First-principles data

## C9H8O2S (P21, monoclinic)
HSE06 results
theoretical minimum direct band gap: 4.34 eV
theoretical band-gap energy (incl. SOC): 4.28 eV

## Ca2YbCu2O4Cl2 (I4/mmm, tetragonal)
r²SCAN results
formation energy: -2.28 eV atom⁻¹

## Ca3Pd3Al8 (C2/m, monoclinic)
r²SCAN results
mean atomic volume: 18.8 A^3/atom

## C13H8I2O (Ccc2, orthorhombic)
r2SCAN+rVV10 results
average C Bader charge: 0.02 e
average H Bader charge: 0.09 e
average O Bader charge: -1.18 e
average I Bader charge: 0.12 e

## Ce6Ni6P17 (I-43m, cubic)
r²SCAN results
electron occupation of the 3p subshell per phosphorus atom: 3.5
P 3p-band center vs. EF (occupied states): -3.96 eV

## BaAg2SiSe4 (I-42m, tetragonal)
r2SCAN+rVV10 results
valence-band separation Ev1 − Ev2: 1.35 eV

## MnRhGa (P63/mmc)
r²SCAN results
electronic DOS at the Fermi energy: 0.39 per eV per atom

## MgRu2Al3 (P4/mmm, tetragonal)
r²SCAN results
shortest Ru–Al bond length: 2.50 Å
shortest Mg–Al bond length: 2.89 Å

## NaICl3 (C2/m)
r2SCAN+rVV10 results
formation energy: -1.01 eV atom⁻¹

## Zr2Fe3Ge (P63/mmc, hexagonal)
r²SCAN results
plasma frequency: 2.69 eV
Fermi velocity vF (rms): 3.00 ×10⁵ m/s
interconnect figure of merit ρλ: 22.3 ×10⁻¹⁶ Ω m²
ħω_p,min: 2.36 eV
largest principal value of ωp: 3.26 eV
ρλ along the most favorable axis: 16.3 ×10⁻¹⁶ Ω m²

## Li3Cu3Ta2S8 (I222, orthorhombic)
r²SCAN results
electron occupation of the 3d subshell per copper atom: 9.7
VBM-referenced center of mass of the occupied Cu 3d partial DOS: -1.92 eV
electron occupation of the 5d subshell per tantalum atom: 3.7
electron occupation of the 3p subshell per sulfur atom: 4.8
VBM-referenced center of mass of the occupied S 3p partial DOS: -2.88 eV

## CdFeF5 (C2/c)
r2SCAN+U results
shortest Fe–F bond length: 1.89 Å
shortest Cd–F bond length: 2.15 Å